- V_In near the Al$_{2}$O$_{3}$/In$_{0.5}$Ga$_{0.5}$As(001) interface (As-terminated In$_{0.5}$Ga$_{0.5}$As), interface 2 (lower, As-terminated In$_{0.5}$Ga$_{0.5}$As (001) vs Al$_{2}$O$_{3}$), 8.4 Å into In$_{0.5}$Ga$_{0.5}$As, site with 4 As bonds: HISS (remark: one site in one model; the defect moves or rebonds away from this site; not converged with the cell's size; the same calculation in HSE06 missed its lab check) Fermi level position above the In$_{0.5}$Ga$_{0.5}$As VBM where the stable charge state changes between +3 and +1 0.26 eV, Fermi level position above the In$_{0.5}$Ga$_{0.5}$As VBM where the stable charge state changes between +1 and -2 0.56 eV